Simulation summary

At the r2SCAN on HSE06 geometries level, Al on Si's site next to Ti on Hf's site in HfSiO4 in I41/amd (charge +2, spin 3/2, about C1 symmetry, nucleus: Ti with 7 O at 1.93 to 2.30 Å, part of the defect, 4.64 Å from the atom with the most spin) (remark: transition-metal guests' couplings missed their lab check; the orbital term is left out, and may be large; in a test radical the isotropic part was over 25% off the all-electron value) shows a ⁴⁷Ti anisotropic hyperfine coupling b (A∥ = a + 2b) of 0.06 MHz.
At the r2SCAN on HSE06 geometries level, a S–Ti defect pair (S_{O}–Ti_{Hf}) in m-hafnium oxide (charge -2, spin 1, on the O site with 3 Hf at a mean 2.08 Å, about C1 symmetry, nucleus: Ti with 6 O at 2.16 to 2.31 Å and 1 S at 2.33 Å, part of the defect and with the most spin) (remark: transition-metal guests' couplings missed their lab check; the orbital term is left out, and may be large; in a test radical the isotropic part was over 25% off the all-electron value) shows a ⁴⁷Ti anisotropic hyperfine coupling b (A∥ = a + 2b) of -2.58 MHz.